cubic perovskite BaTiO<sub>3</sub>, relaxed from Pmmm by DFT-PBEsol => energy difference ΔE with respect to the Pm-3m phase 0.00 meV per atom